{"formula": "amorphous SiO2 with a methylated surface, used as a model of SiOCH, having 2.8 Si-CH3 and 1.4 OH per square nanometer", "case": "reaction OH* + MeSO3H → O3SMe* + H2O (MeSO3H = methanesulfonic acid), 1.45 nm² cell", "xc": "r²SCAN+rVV10", "remark": "one patch of a glass that a learned potential made; the saddle covers only part of the step; the slab may have a lower form", "H–O separation at the saddle point for the bond that forms [angstrom]": 0.97, "Si–O separation at the saddle point for the bond that forms [angstrom]": 1.69, "O–H separation at the saddle point for the bond that breaks [angstrom]": 1.83, "Si–O separation at the saddle point for the bond that breaks [angstrom]": 2.32, "lower bound on the magnitude of the imaginary vibrational frequency at the transition state [1/cm]": 135, "ZPE correction to the transition-state energy, relative to the separated reactants [eV]": 0.06}